Within r²SCAN+D3(BJ)-ATM, Bi_Te (6-fold site) in AgTeO3 in P21/m, No. 11 (on 1 of 8 sublattice sites) (remark: doubtful: it includes the strain energy of another functional's geometry) is found to have a substitution energy of 1.45 eV. Rh3Ag4 in I4/mmm, No. 139 was studied in GGA-PBEsol, where its net magnetization equals 0.05 Bohr magnetons per atom. Cd_Li in cation-ordered rocksalt lithium orthoniobate (on 1 of 12 sublattice sites) was studied in MS0, where its cell spin magnetic moment equals 0.999 μ_B and its maximum site-projected spin moment equals 0.677 μ_B. Within MACE-MPA-0 (machine-learned potential), V_Sn^{×} in Ag6SnSb in P4/mmm, No. 123 (32-atom supercell, referenced to the pure elements) is found to have a formation energy E_f of 0.84 eV. Within HSE, Pb_Se^{×} (next to 6 Pb) in Pb4SnS3Se2 in Imm2, No. 44 (30-atom supercell, referenced to the pure elements) (remark: doubtful: it includes the strain energy of another functional's geometry) is found to have a formation energy E_f of 3.35 eV. RbKC2 in Pnma, No. 62 was studied in rev-vdW-DF2, where its reciprocal of the direction-averaged inverse hole effective mass equals 2.224 m_e. BaPd2Ga in Pmmn, No. 59 was studied in r²SCAN+SOC, where its atomic volume equals 23.6 Å³/atom. Within MS1, a two-dimensional crystal of Sn4Ge4Se5Te3 in Pm, No. 6 (1-layer slab) (remark: doubtful: it includes the strain energy of another functional's geometry) is found to have an enthalpy of formation of -0.16 eV per atom. Within r²SCAN, W_V in BaVS2O8 in R-3, No. 148 (on 1 of 4 sublattice sites) is found to have a cell spin magnetic moment of 11 μ_B and a maximum site-projected spin moment of 2.460 μ_B. the Ti3CoPd2(101) surface in P4/mmm, No. 123 (10.8 Å thick) was studied in GGA-PBEsol, where its density of electronic states g(E) within roughly 0.2 eV on either side of the Fermi level equals 1.262 states/eV per atom and its maximum site-projected spin moment equals 0.000 μ_B. Within MACE-MPA-0 (machine-learned potential), Hg_Cd in cubic perovskite cesium cadmium fluoride (on 1 of 7 sublattice sites) is found to have a substitution energy of 2.30 eV. the HfNi6Si6(10-11) surface in P6/mmm, No. 191 (11.1 Å thick) was studied in r²SCAN, where its surface energy σ equals 1.78 J/m².